Simulation summary

At the transition-state theory on rev-vdW-DF2//r2SCAN+rVV10 level, the reaction CCl4(g) → CCl3* + Cl* (dissociative adsorption; CCl3 goes to the As atom and Cl to the Ga atom) at two top atoms that face each other across a trough (bare Ga and bare As) on clean GaAs(110) (1.35 nm² cell) (remark: r2SCAN+rVV10 missed its lab check on barriers; its electronic state is in doubt; the path was followed in a higher electronic state) shows a decadic logarithm of the rate per available site in 1/s, from the gas phase over the barrier, at 1 Torr and 400 °C of 1.8, a decadic logarithm of the rate per available site in 1/s, from the gas phase over the barrier, at 1 Torr and 550 °C of 2.0, a decadic logarithm of the rate per available site in 1/s, from the gas phase over the barrier, at 1 Torr and 700 °C of 2.1, a log10(k/s⁻¹) from the adsorbed state at 400 °C of 9.8, a log10(k/s⁻¹) from the adsorbed state at 550 °C of 10.4 and a log10(k/s⁻¹) from the adsorbed state at 700 °C of 10.8.

At the transition-state theory on r2SCAN+rVV10 level, the reaction SiH2(g) + H* → SiH3* (insertion in a surface bond) at a surface N atom on H-passivated GaN(000-1) (H on 3 of every 4 surface atoms, 1.05 nm² slab cell) (remark: not checked against measurements; a structure isn't fully relaxed) shows a decadic logarithm of the rate per available site in 1/s, from the gas phase over the barrier, at 1 Torr and 1100 °C of 2.8.

At the transition-state theory on RPBE//r2SCAN+rVV10 level, the etch step (*Si)(*SiH)Si(OH)2 + H2O(g) → (*SiH)Si(OH)3 + *SiH (H2O breaking the Si-Si back bond; once the site has reacted with 1 H2O) on Si(110), with one H on each top Si atom (1.25 nm² cell) (remark: r2SCAN+rVV10 missed its lab check on barriers; this method's largest rise lies between other states) shows a log base 10 of the number of barrier crossings per second per open site from the gas at 25 °C and 1 Torr of -15.0, a log base 10 of the number of barrier crossings per second per open site from the gas at 250 °C and 1 Torr of -7.3, a log base 10 of the number of barrier crossings per second per open site from the gas at 600 °C and 1 Torr of -3.1 and a log10(k/s⁻¹) for barrier crossing from the adsorbed state at 25 °C of -7.0.

According to transition-state theory on HSE06-D3(BJ)//r2SCAN+rVV10, the ligand transfer F* + CH3COOH → CH3COO* + HF, which hands CH3COO to a top Zr atom (originally bonded to 6 F) on β-ZrF4(100) (1.54 nm² cell) (remark: r2SCAN+rVV10 missed its lab check on barriers; a lower path may exist; the products lie above the transition state) has a log10 of the rate in s⁻¹ at which a free site reacts over the barrier with the gas at 1 Torr, 350 °C of 2.1, a log10(k/s⁻¹) from the adsorbed state at 150 °C of -2.2, a log10(k/s⁻¹) from the adsorbed state at 250 °C of 0.7 and a log10(k/s⁻¹) from the adsorbed state at 350 °C of 2.6.

At the transition-state theory on r2SCAN+rVV10 level, the reaction Si2Cl6(g) → Si2Cl5* + Cl* (dissociative adsorption; the two halves go to facing atoms of two dimer rows) at whichever two nearby dimer atoms give the lowest path (bare Ge and bare Ge) on clean Ge(001)-(2×1) (lateral cell area of 2.56 nm²) (remark: this method missed its lab check on barriers) shows a decadic logarithm of the rate per available site in 1/s, from the gas phase over the barrier, at 1 Torr and 300 °C of 3.5, a decadic logarithm of the rate per available site in 1/s, from the gas phase over the barrier, at 1 Torr and 400 °C of 3.0, a decadic logarithm of the rate per available site in 1/s, from the gas phase over the barrier, at 1 Torr and 500 °C of 2.6, a log10 of the rate constant in s⁻¹ from the start of the path at 300 °C of 11.2, a log10 of the rate constant in s⁻¹ from the start of the path at 400 °C of 11.4 and a log10 of the rate constant in s⁻¹ from the start of the path at 500 °C of 11.5.

According to transition-state theory on r2SCAN+rVV10, the reaction SiF4(g) → SiF3* + F* (dissociative adsorption) at the two atoms of one dimer (bare Si and bare Si) on otherwise H-terminated 3C-SiC(001)-(2×1) surface (lateral cell area of 1.52 nm²) (remark: this method missed its lab check on barriers) has a decadic logarithm of the rate per available site in 1/s, from the gas phase over the barrier, at 1 Torr and 1100 °C of 2.7, a decadic logarithm of the rate per available site in 1/s, from the gas phase over the barrier, at 1 Torr and 1350 °C of 2.7 and a decadic logarithm of the rate per available site in 1/s, from the gas phase over the barrier, at 1 Torr and 1600 °C of 2.8.

At the transition-state theory on RPBE//r2SCAN+rVV10 level, the etch step (*N)SiF3 + HF(g) → *NH + SiF4(g) (HF breaking the last Si-N back bond, with a neighbouring group of the surface as the proton's relay; once the site has reacted with 2 HF) on amorphous Si3N4 substrate covered with NH2 at 4.3 per nm² and NH at 4.3 per nm² (initial d(Si-F) = 1.57, 1.58, 1.59 Å and d(Si-N) = 1.68 Å at the reacting Si, 1.68 Å bond broken, cell area 1.16 nm²) (remark: r2SCAN+rVV10 missed its lab check on barriers; a higher saddle may lie on the way; its edge-sharing tetrahedra may be unusually reactive; one patch of a glass that a learned potential made; one site of one small amorphous model; the reference surface relaxed to a lower form; the surface is metastable, as it has a lower form) shows a log base 10 of the number of barrier crossings per second per open site from the gas at 250 °C and 1 Torr of 0.0, a log base 10 of the number of barrier crossings per second per open site from the gas at 600 °C and 1 Torr of 0.7, a log10(k/s⁻¹) for barrier crossing from the adsorbed state at 25 °C of 1.5, a log10(k/s⁻¹) for barrier crossing from the adsorbed state at 250 °C of 5.9 and a log10(k/s⁻¹) for barrier crossing from the adsorbed state at 600 °C of 8.2.

At the transition-state theory on RPBE//r2SCAN+rVV10 level, the reaction NH2N(CH3)2(g) → NH2* + N(CH3)2* (dissociative adsorption; NH2 goes to the Sb atom and N(CH3)2 to the Ga atom) at two bonded surface atoms (bare Ga and bare Sb) on clean GaSb(110) (1.58 nm² cell) (remark: r2SCAN+rVV10 missed its lab check on barriers; its electronic state is in doubt) shows a decadic logarithm of the rate per available site in 1/s, from the gas phase over the barrier, at 1 Torr and 400 °C of -8.0, a decadic logarithm of the rate per available site in 1/s, from the gas phase over the barrier, at 1 Torr and 550 °C of -6.3, a decadic logarithm of the rate per available site in 1/s, from the gas phase over the barrier, at 1 Torr and 700 °C of -5.1, a log10(k/s⁻¹) from the adsorbed state at 400 °C of 1.8, a log10(k/s⁻¹) from the adsorbed state at 550 °C of 3.9 and a log10(k/s⁻¹) from the adsorbed state at 700 °C of 5.4.

At the transition-state theory on HSE06-D3(BJ)//r2SCAN+rVV10 level, the reaction Y-O-H* + InMe3 → Y-O-InMe2* + CH4 (next cycle's ligand exchange; following O-H* + YCp3 → O-Y(C5H5)2* + CpH and then O-Y(C5H5)2* + H2O → O-Y(C5H5)(OH)* + CpH and then O-Y(C5H5)(OH)* + H2O → O-Y(OH)2* + CpH; the grafted Y is bonded to three O and one OH of the surface) on α-cristobalite SiO2(101) with 4.9 single silanols per nm² (1.63 nm² cell) (remark: r2SCAN+rVV10 missed its lab check on barriers; a surface group had already gained or lost an atom, unlike in the equation; the reference surface relaxed to a lower form; the starting fragment isn't quite the equation's) shows a decadic logarithm of the rate of passage over the barrier (s⁻¹ per empty site) starting from gas at 1 Torr and 200 °C of -0.9, a decadic logarithm of the rate of passage over the barrier (s⁻¹ per empty site) starting from gas at 1 Torr and 300 °C of -0.8, a decadic logarithm of the rate of passage over the barrier (s⁻¹ per empty site) starting from gas at 1 Torr and 400 °C of -0.8, a log10(k/s⁻¹) from the adsorbed state at 100 °C of -2.7, a log10(k/s⁻¹) from the adsorbed state at 200 °C of 0.7 and a log10(k/s⁻¹) from the adsorbed state at 300 °C of 2.8.

According to transition-state theory on RPBE//r2SCAN+rVV10, the reaction N-TiI3* + NH3 → N-TiI2(NH2)* + HI (co-reactant's ligand exchange; following N-H* + TiI4 → N-TiI3* + HI; the grafted Ti is bonded to one N and two NH of the surface) on TiN(111), with a full layer of NH in the places of the next N (0.93 nm² cell) (remark: r2SCAN+rVV10 missed its lab check on barriers; a higher saddle may lie on the way; the reference surface isn't in its lowest form) has a decadic logarithm of the rate per available site in 1/s, from the gas phase over the barrier, at 1 Torr and 100 °C of -14.9, a decadic logarithm of the rate per available site in 1/s, from the gas phase over the barrier, at 1 Torr and 200 °C of -11.2, a decadic logarithm of the rate per available site in 1/s, from the gas phase over the barrier, at 1 Torr and 300 °C of -8.7, a decadic logarithm of the rate per available site in 1/s, from the gas phase over the barrier, at 1 Torr and 400 °C of -7.0, a log10(k/s⁻¹) from the adsorbed state at 100 °C of -9.0 and a log10(k/s⁻¹) from the adsorbed state at 200 °C of -4.5.

According to transition-state theory on HSE06-D3(BJ)//r2SCAN+rVV10, the reaction H2S(g) → SH* + H* (dissociative adsorption; SH goes to the In atom and H to the As atom) at a threefold atom at the trench's edge and the dimer atom that it bears (bare In and bare As) on clean InAs(001)-β2(2×4) (lateral cell area of 2.96 nm²) (remark: r2SCAN+rVV10 missed its lab check on barriers) has a decadic logarithm of the rate per available site in 1/s, from the gas phase over the barrier, at 1 Torr and 400 °C of 2.5, a decadic logarithm of the rate per available site in 1/s, from the gas phase over the barrier, at 1 Torr and 550 °C of 2.6, a decadic logarithm of the rate per available site in 1/s, from the gas phase over the barrier, at 1 Torr and 700 °C of 2.7, a log10(k/s⁻¹) from the adsorbed state at 400 °C of 7.3, a log10(k/s⁻¹) from the adsorbed state at 550 °C of 8.2 and a log10(k/s⁻¹) from the adsorbed state at 700 °C of 8.9.

According to transition-state theory on RPBE//r2SCAN+rVV10, the etch step HCl(g) → Cl (on 1 Pt) + H (on 1 O) (HCl splitting its H-Cl bond, starting over Pt and O) on O(2×2)/Pt(111), ¼ ML in fcc sites (A = 1.07 nm² per surface cell) (remark: not checked against measurements; its electronic state is in doubt) has a log10 of the rate in s⁻¹ at which a free site reacts over the barrier with the gas at 1 Torr, 600 °C of 0.8.

According to transition-state theory on HSE06-D3(BJ)//r2SCAN+rVV10, the reaction O-ZnMe* + H2O → O-Zn(OH)* + CH4 (co-reactant's ligand exchange; following O-H* + ZnMe2 → O-ZnMe* + CH4; the grafted Zn is bonded to one O and one OH of the surface) on wurtzite ZnO(0001) with a bridging hydroxyl coverage of 5.6 OH/nm² (lateral cell area of 1.08 nm²) (remark: r2SCAN+rVV10 missed its lab check on barriers; a lower path may exist; the barrier may be largely the molecule's release from another site; the polar slab has an unscreened field) has a decadic logarithm of the rate per available site in 1/s, from the gas phase over the barrier, at 1 Torr and 200 °C of -0.9, a decadic logarithm of the rate per available site in 1/s, from the gas phase over the barrier, at 1 Torr and 300 °C of -0.5, a decadic logarithm of the rate per available site in 1/s, from the gas phase over the barrier, at 1 Torr and 400 °C of -0.2, a log10(k/s⁻¹) from the adsorbed state at 100 °C of -4.4, a log10(k/s⁻¹) from the adsorbed state at 200 °C of -0.8 and a log10(k/s⁻¹) from the adsorbed state at 300 °C of 1.6.

At the transition-state theory on RPBE//r2SCAN+rVV10 level, the reaction Zn(CH3)2(g) → ZnCH3* + CH3* (dissociative adsorption; ZnCH3 goes to the Sb atom and CH3 to the In atom) at two bonded surface atoms (bare In and bare Sb) on clean InSb(110) surface (lateral cell area of 1.80 nm²) (remark: r2SCAN+rVV10 missed its lab check on barriers; a lower path may exist) shows a decadic logarithm of the rate per available site in 1/s, from the gas phase over the barrier, at 1 Torr and 300 °C of -4.7, a decadic logarithm of the rate per available site in 1/s, from the gas phase over the barrier, at 1 Torr and 400 °C of -3.7 and a decadic logarithm of the rate per available site in 1/s, from the gas phase over the barrier, at 1 Torr and 500 °C of -2.9.

At the transition-state theory on rev-vdW-DF2//r2SCAN+rVV10 level, the ligand transfer O* + CF4 → O-CF3* + F*, which hands F to a top Sn atom (originally bonded to 5 O) on (110)-oriented rutile SnO2 with a bare surface (A = 1.29 nm² per surface cell) (remark: not checked against measurements; sensitive to the slab's thickness) shows a log10 of the rate in s⁻¹ at which a free site reacts over the barrier with the gas at 1 Torr, 150 °C of -16.4, a log10 of the rate in s⁻¹ at which a free site reacts over the barrier with the gas at 1 Torr, 250 °C of -12.8, a log10 of the rate in s⁻¹ at which a free site reacts over the barrier with the gas at 1 Torr, 350 °C of -10.4, a log10(k/s⁻¹) from the adsorbed state at 150 °C of -9.0, a log10(k/s⁻¹) from the adsorbed state at 250 °C of -4.9 and a log10(k/s⁻¹) from the adsorbed state at 350 °C of -2.2.

According to transition-state theory on RPBE//r2SCAN+rVV10, the reaction N2H4 → NH2* + NH2* (dissociative adsorption) on unpassivated Cu(111) surface (lateral cell area of 0.88 nm²) (remark: r2SCAN+rVV10 missed its lab check on barriers) has a decadic logarithm of the rate per available site in 1/s, from the gas phase over the barrier, at 1 Torr and 100 °C of -9.0, a decadic logarithm of the rate per available site in 1/s, from the gas phase over the barrier, at 1 Torr and 200 °C of -6.6, a decadic logarithm of the rate per available site in 1/s, from the gas phase over the barrier, at 1 Torr and 300 °C of -5.0 and a decadic logarithm of the rate per available site in 1/s, from the gas phase over the barrier, at 1 Torr and 400 °C of -3.9.

According to transition-state theory on RPBE//r2SCAN+rVV10, the reaction H2(g) + C2H5* → H* + C2H6(g) (exchange with a surface group; the molecule's H atom bonds to the surface group's C atom, and the rest of the molecule stays on the surface) at a surface In atom on otherwise adsorbate-free InN(11-20) surface (neighbouring N atom carrying H, lateral cell area 1.40 nm²) (remark: not checked against measurements) has a decadic logarithm of the rate per available site in 1/s, from the gas phase over the barrier, at 1 Torr and 400 °C of -8.1, a decadic logarithm of the rate per available site in 1/s, from the gas phase over the barrier, at 1 Torr and 550 °C of -6.0 and a decadic logarithm of the rate per available site in 1/s, from the gas phase over the barrier, at 1 Torr and 700 °C of -4.6.

At the transition-state theory on RPBE//r2SCAN+rVV10 level, the reaction (O)2InMe* + H2O → (O)2In(OH)* + CH4 (co-reactant's ligand exchange; following O-H* + InMe3 → O-InMe2* + CH4 and then O-H* + O-InMe2* → (O)2InMe* + CH4; the grafted In is bonded to three O of the surface) on OH-covered bixbyite In2O3(111), bridging OH site density 3.4 per nm² (lateral cell area of 1.78 nm²) (remark: r2SCAN+rVV10 missed its lab check on barriers; the barrier may be largely the molecule's release from another site) shows a decadic logarithm of the rate per available site in 1/s, from the gas phase over the barrier, at 1 Torr and 100 °C of -14.7, a decadic logarithm of the rate per available site in 1/s, from the gas phase over the barrier, at 1 Torr and 200 °C of -11.1, a decadic logarithm of the rate per available site in 1/s, from the gas phase over the barrier, at 1 Torr and 300 °C of -8.8 and a decadic logarithm of the rate per available site in 1/s, from the gas phase over the barrier, at 1 Torr and 400 °C of -7.1.

At the transition-state theory on ωB97M-V//r2SCAN+rVV10 level, the ligand transfer F* + SiCl3(CH3) → Cl* + SiFCl2(CH3), which hands Cl to a top Hf atom (originally bonded to 6 F) on HfF4(100) (1.52 nm² cell) (remark: r2SCAN+rVV10 missed its lab check on barriers) shows a log10 of the rate in s⁻¹ at which a free site reacts over the barrier with the gas at 1 Torr, 150 °C of -2.0, a log10 of the rate in s⁻¹ at which a free site reacts over the barrier with the gas at 1 Torr, 250 °C of -1.6, a log10 of the rate in s⁻¹ at which a free site reacts over the barrier with the gas at 1 Torr, 350 °C of -1.4, a log10(k/s⁻¹) from the adsorbed state at 150 °C of 1.5, a log10(k/s⁻¹) from the adsorbed state at 250 °C of 3.5 and a log10(k/s⁻¹) from the adsorbed state at 350 °C of 4.8.

At the transition-state theory on r2SCAN+rVV10 level, the etch step (*Ge)(*Si)GeF2 + HF(g) → (*Si)GeF3 + *GeH (HF breaking the Ge-Ge back bond; once the site has reacted with 1 HF) on Si0.5Ge0.5(100)-(2×1), with one H on each dimer atom (at the Ge that starts bonded to F at 1.75, F at 1.77, Si at 2.39 and Ge at 2.43 Å, whose 2.43 Å bond breaks, 1.22 nm² cell) (remark: this method missed its lab check on barriers; one random arrangement of the alloy) shows a log base 10 of the number of barrier crossings per second per open site from the gas at 25 °C and 1 Torr of -19.9, a log base 10 of the number of barrier crossings per second per open site from the gas at 250 °C and 1 Torr of -10.1, a log base 10 of the number of barrier crossings per second per open site from the gas at 600 °C and 1 Torr of -4.8, a log10(k/s⁻¹) for barrier crossing from the adsorbed state at 25 °C of -17.5, a log10(k/s⁻¹) for barrier crossing from the adsorbed state at 250 °C of -4.7 and a log10(k/s⁻¹) for barrier crossing from the adsorbed state at 600 °C of 2.2.

At the transition-state theory on ωB97M-V//r2SCAN+rVV10 level, the ligand transfer F* + TiCl4 → Cl* + TiFCl3, which hands Cl to a top Al atom (originally bonded to 3 O and 3 F; already with 1 Cl in place of as many F) on fluorinated α-Al2O3(0001) with 15.3 F/nm² (A = 1.37 nm² per surface cell) (remark: r2SCAN+rVV10 missed its lab check on barriers; a higher saddle may lie on the way; a surface atom is also pulled from its site; the products lie above the transition state) shows a log10 of the rate in s⁻¹ at which a free site reacts over the barrier with the gas at 1 Torr, 150 °C of -18.8, a log10 of the rate in s⁻¹ at which a free site reacts over the barrier with the gas at 1 Torr, 250 °C of -14.7, a log10 of the rate in s⁻¹ at which a free site reacts over the barrier with the gas at 1 Torr, 350 °C of -11.8, a log10(k/s⁻¹) from the adsorbed state at 150 °C of -11.8, a log10(k/s⁻¹) from the adsorbed state at 250 °C of -7.0 and a log10(k/s⁻¹) from the adsorbed state at 350 °C of -3.7.

At the transition-state theory on r2SCAN+rVV10 level, the reaction O-Ti(NMe2)3* + H2O → O-Ti(NMe2)2(OH)* + HNMe2 (co-reactant's ligand exchange; following O-H* + Ti(NMe2)4 → O-Ti(NMe2)3* + HNMe2; the grafted Ti is bonded to two O and one OH of the surface) on hydroxylated m-ZrO2(001) with 7.5 bridging OH per nm² (lateral cell size 1.07 nm²) (remark: this method missed its lab check on barriers; a higher saddle may lie on the way; a lower path may exist; the barrier may be largely the molecule's release from another site) shows a decadic logarithm of the rate of passage over the barrier (s⁻¹ per empty site) starting from gas at 1 Torr and 200 °C of -6.5, a decadic logarithm of the rate of passage over the barrier (s⁻¹ per empty site) starting from gas at 1 Torr and 300 °C of -5.0, a decadic logarithm of the rate of passage over the barrier (s⁻¹ per empty site) starting from gas at 1 Torr and 400 °C of -3.9, a log10(k/s⁻¹) from the adsorbed state at 100 °C of -9.3, a log10(k/s⁻¹) from the adsorbed state at 200 °C of -4.6 and a log10(k/s⁻¹) from the adsorbed state at 300 °C of -1.5.

According to transition-state theory on r2SCAN+rVV10, the ligand transfer Cl* + Hacac → acac* + HCl, which hands acac to a top La atom (originally bonded to 8 Cl) on LaCl3 (10-10) (A = 1.96 nm² per surface cell) (remark: this method missed its lab check on barriers; a lower path may exist; the products lie above the transition state) has a log10 of the rate in s⁻¹ at which a free site reacts over the barrier with the gas at 1 Torr, 350 °C of 4.0, a log10(k/s⁻¹) from the adsorbed state at 150 °C of 4.2, a log10(k/s⁻¹) from the adsorbed state at 250 °C of 6.0 and a log10(k/s⁻¹) from the adsorbed state at 350 °C of 7.2.

At the transition-state theory on RPBE//r2SCAN+rVV10 level, the ligand transfer F* + TiBr4 → Br* + TiFBr3, which hands Br to a top La atom (originally bonded to 9 F) on LaF3 (0001) (A = 1.33 nm² per surface cell) (remark: r2SCAN+rVV10 missed its lab check on barriers; a higher saddle may lie on the way; other bonds change too; the saddle may be that of another motion) shows a log10 of the rate in s⁻¹ at which a free site reacts over the barrier with the gas at 1 Torr, 350 °C of -6.1.